Computed values

## InMe3 adsorbed on fluorinated anatase TiO2(001), with 4.7 terminal F per nm², coverage 0.78 per nm², intact
r2SCAN+rVV10 results
remark: the real surface's reconstruction is left out; a bond of the surface opens
shortest bond from adsorbate In to surface F: 2.22 Å
shortest bond from adsorbate C to surface Ti: 2.15 Å
largest change in In-C bond length on adsorption: 0.373 Å